Simulation summary

crystal, symmetry, system, theory, remark, isotropic hyperfine constant a(²⁹Si) [MHz], b(²⁹Si) (A∥ = a + 2b) [MHz]
silicon, -, "Bi-vacancy complex (Bi(Si)–V(Si)), charge +1, spin 1, about Cs symmetry, nucleus: Si with 4 Si at 2.36 Å, 5.92 Å from the atom with the most spin, mean of 2 alike", r2SCAN on HSE06 geometries, the ground state is unsure; the isotropic part lacks core polarization, -5.43, -1.18
4H-SiC, P63mc, "B on Si's site next to interstitial F, 4H polytype, charge -1, spin 1/2, on the quasi-cubic site of Si, about C1 symmetry, nucleus: Si with 4 C at 1.83 to 1.89 Å, 4.29 Å from the atom with the most spin", DD-PBE0 on HSE06 geometries, this charge is never the stable one; the isotropic part lacks core polarization, -29.2, -3.16